Computed values

Task: estimate the PET-MAD-S 1.6 (machine-learned potential) result for Al6AsSbTe4 (space group C2/m).
Answer: S-wave velocity of the polycrystalline material 2.869 km s⁻¹ and Debye temperature from elastic wave velocities 332.0 K

Task: estimate the DFT-LDA result for BaCaO6Ti2 (space group Amm2).
Answer: S-wave velocity of the polycrystalline material 3.698 km s⁻¹ and Debye temperature from elastic wave velocities 535.7 K

Q: What does GGA-PBEsol give for AgAu2 (space group Immm)?
A: The S-wave velocity of the polycrystalline material is 1.396 km s⁻¹ and the Debye temperature from elastic wave velocities is 183.7 K.

Q: What does GGA-PBEsol give for Al9NiTi2 (space group P-1)?
A: The S-wave velocity of the polycrystalline material is 3.723 km s⁻¹ and the Debye temperature from elastic wave velocities is 498.3 K.

Q: What does HSE give for BCuSSe (space group Cc)?
A: The S-wave velocity of the polycrystalline material is 3.408 km s⁻¹ and the Debye temperature from elastic wave velocities is 452.6 K.

Q: What does GGA-PBEsol give for pseudobrookite-type O5Sc2Ti?
A: The S-wave velocity of the polycrystalline material is 4.255 km s⁻¹ and the Debye temperature from elastic wave velocities is 614.7 K.

Q: What does rVV10 give for Nb3Se8Te (space group C2/m)?
A: The S-wave velocity of the polycrystalline material is 1.884 km s⁻¹ and the Debye temperature from elastic wave velocities is 215.8 K.

Q: What does GGA-PBEsol give for Nb2CoIr3 (space group R-3m)?
A: The S-wave velocity of the polycrystalline material is 2.930 km s⁻¹ and the Debye temperature from elastic wave velocities is 396.9 K.

Q: What does PET-OMat-S (machine-learned potential) give for BiEu2Na3S6 (space group C2/m)?
A: The S-wave velocity of the polycrystalline material is 2.322 km s⁻¹ and the Debye temperature from elastic wave velocities is 265.3 K.

Task: estimate the MACE-MPA-0 (machine-learned potential) result for Cd2SSeTe2Zn2 (space group Fmm2).
Answer: S-wave velocity of the polycrystalline material 1.825 km s⁻¹ and Debye temperature from elastic wave velocities 198.7 K

Task: estimate the GGA-PBEsol result for AlFrS2 (space group C2/c).
Answer: S-wave velocity of the polycrystalline material 1.404 km s⁻¹ and Debye temperature from elastic wave velocities 148.2 K

Q: What does DFT-LDA give for Tl2PdHgCl6 (space group C2/m)?
A: The S-wave velocity of the polycrystalline material is 1.220 km s⁻¹ and the Debye temperature from elastic wave velocities is 141.6 K.

Task: estimate the GGA-PBEsol result for Mo3N8W (space group P-6m2).
Answer: S-wave velocity of the polycrystalline material 5.103 km s⁻¹ and Debye temperature from elastic wave velocities 800.2 K

Q: What does CHGNet 0.3.0 (machine-learned potential) give for BaFeO6SrTa (space group F-43m) (remark: not the ground state)?
A: The S-wave velocity of the polycrystalline material is 3.153 km s⁻¹ and the Debye temperature from elastic wave velocities is 440.9 K.

Q: What does MACE-MPA-0 (machine-learned potential) give for Ca4FeMnN4 (space group Cm) (remark: not the ground state)?
A: The S-wave velocity of the polycrystalline material is 3.442 km s⁻¹ and the Debye temperature from elastic wave velocities is 457.6 K.

Task: estimate the N12 result for OSZn2 (space group Pm).
Answer: S-wave velocity of the polycrystalline material 2.824 km s⁻¹ and Debye temperature from elastic wave velocities 381.3 K